Computed values

formula	symmetry	method	V/N [A^3/atom]
germanium carbide	P63/mmc, hexagonal	r2SCAN+D3(BJ)	18